Formula & Space group & System & Method & Largest persistent d-electron local moment in the paramagnet [μB] & Largest instantaneous d-shell magnetic moment [μB] \\
\hline
TaCo4Cu & F-43m & Au substituting for Cu, 1 in 4 & PBEsol+DMFT & 0.457 & 1.502 \\